tetragonal Ca<sub>2</sub>Pt<sub>3</sub>AgGe<sub>4</sub> (space group P-4m2, No. 115) / r²SCAN / ρλ product along the least favorable axis 44.4 ×10⁻¹⁶ Ω m²
Ti2CoPt2CuAl2 (space group P-4m2) / r²SCAN / ρλ product along the least favorable axis 49.6 ×10⁻¹⁶ Ω m²
monoclinic Nb<sub>9</sub>MoO<sub>25</sub> (space group C2, No. 5) / r²SCAN+U / ρλ product along the least favorable axis 335 ×10⁻¹⁶ Ω m² / degree of spin polarization of the current 27 %
tetragonal YRu<sub>2</sub>RhB (space group P4/mmm, No. 123) / r²SCAN / ρλ product along the least favorable axis 16.7 ×10⁻¹⁶ Ω m²
tetragonal Y<sub>3</sub>Cu (space group P4/mmm, No. 123) / r²SCAN / ρλ product along the least favorable axis 76.2 ×10⁻¹⁶ Ω m²
BiAlMg₁₄ (space group Amm2, no. 38) / r²SCAN / ρλ product along the least favorable axis 16.9 ×10⁻¹⁶ Ω m²
monoclinic Ba<sub>2</sub>Au<sub>2</sub>Ge (space group C2/m, No. 12) / r²SCAN / ρλ product along the least favorable axis 159 ×10⁻¹⁶ Ω m²
Mg6CoIn2 (space group P-62m) / r²SCAN / ρλ product along the least favorable axis 21.3 ×10⁻¹⁶ Ω m²
monoclinic Ni<sub>2</sub>Au<sub>8</sub>Zn (space group C2/m, No. 12) / r²SCAN / ρλ product along the least favorable axis 13.4 ×10⁻¹⁶ Ω m²
tetragonal Y<sub>5</sub>Cu<sub>2</sub>In (space group I4/mcm, No. 140) / r²SCAN / ρλ product along the least favorable axis 23.8 ×10⁻¹⁶ Ω m² / degree of spin polarization of the current -7 %
orthorhombic NiRu<sub>3</sub>Ga<sub>4</sub> (space group Pmmm, No. 47) / r²SCAN / ρλ product along the least favorable axis 16.1 ×10⁻¹⁶ Ω m²
trigonal BaScV<sub>2</sub>O<sub>8</sub> (space group P-3m1, No. 164) / r²SCAN / ρλ product along the least favorable axis 93.8 ×10⁻¹⁶ Ω m² / degree of spin polarization of the current -100 %